Calculated properties

PBEsol gives C4HfTa3 [Pm-3m, #221] a bulk modulus K of 322 GPa.

r2SCAN predicts that Mn2Pb2Y [I4/mmm, #139] (remark: not the ground state) has a ΔE_f of -0.13 eV per atom.

PET-OMat-S+D3(BJ) (machine-learned potential) gives Rb4SeTe [R-3m] (-1.2% biaxial strain in the (11-20) plane) an E_strain of 0.853 meV atom⁻¹ and an average in-plane stress (tensile positive) of -0.252 GPa.

HSE06 predicts that FrAlO2 [Fd-3m] has a CBM effective mass of 0.27 m0.

MACE-MPA-0 (machine-learned potential) predicts that Al5CoLa [P4/mmm, #123] has an elastic constant C44 of 62.30 GPa, a Poisson's ratio (Hill) of 0.206, a polycrystalline P-wave velocity of 6.402 km/s, an isotropic aggregate V_S of 3.894 km/s and a Debye temperature from elastic constants of 485.4 K.

vdW-DF2 gives Al4As4BSb [I-4m2, #119] a lowest zone-centre optic mode frequency (negative when imaginary) of 59.72 cm⁻¹.

PBEsol predicts that InN6ScW2 [Pm, #6] (-3% biaxial strain in the (100) plane) has an E_strain of 16.59 meV atom⁻¹ and an average in-plane stress (tensile positive) of -6.233 GPa.

PBEsol predicts that Al3BN2P2 [P-4m2, #115] has a volume per atom of 12.8 A^3/atom.

PBEsol predicts that O9YZr4 [P1, #1] (at 7.5 GPa) has a lowest zone-centre optic mode frequency (negative when imaginary) of 114.9 cm⁻¹.

AM05 predicts that Pt4Ta [I4/m, #87] has an electronic DOS in a window of about ±0.2 eV centered on the Fermi energy of 1.050 states/eV per atom.

r²SCAN+D3(BJ) predicts that CdMg3O4 [Pmmm, #47] (+1.5% uniaxial strain along [100]) has an E_strain of 1.884 meV atom⁻¹ and a uniaxial stress (tension positive) of 3.875 GPa.

rSCAN predicts that NbAgCu4 [F-43m] (on the lattice of NbRuCu4) has an electronic DOS in a window of about ±0.2 eV centered on the Fermi energy of 0.440 states/eV per atom.

r2SCAN gives O6PbRuTe [P312, #149] (at 5 GPa) a maximum atom-resolved spin moment of 1.247 μ_B.

PBEsol predicts that N4Sc2SnZn [Pm, #6] has a lowest zone-centre optic mode frequency (negative when imaginary) of 99.95 cm⁻¹.

HSE06 predicts that GaGe2Sb [I-42d, #122] (at 1.5 GPa) has a calculated smallest direct gap of 0.448 eV.

rev-vdW-DF2 predicts that AsPRb2S4 [P1, #1] (remark: doubtful: it includes the strain energy of another functional's geometry) has a ΔE_f of -0.73 eV per atom.